Calculations on hole carriers in orthorhombic zinc diphosphide (ZnP2) (Pna21) with HSE06 + SOC yield a thermopower S with 1e+18 carriers/cm³ at 900 K of 771 uV/K, a thermopower S with 1e+19 carriers/cm³ at 900 K of 572 uV/K, a thermopower S with 1e+20 carriers/cm³ at 900 K of 376 uV/K and a thermopower S with 1e+21 carriers/cm³ at 900 K of 194 uV/K.